DFT results

the H-transfer step from adsorbed RuO3(OH) to the Ru(10-11) surface, RuO3(OH)* → RuO4* + H* was studied in rev-vdW-DF2 (remark: this method missed its lab check; a bond is so stretched that an adsorbate may be little more than its pieces; the barrier may be far too high, as the path may not begin at the reactant's lowest pose), where its Ea from the adsorbed reactant equals 1.33 eV.
Within r²SCAN+rVV10//rev-vdW-DF2, the reaction Al(acac)(CH3)* → Al(acac)* + CH3* on Mo(321) (acac: acetylacetonate) (remark: the same calculation in rev-vdW-DF2 missed its lab check) is found to have an Ea from the adsorbed reactant of 0.18 eV.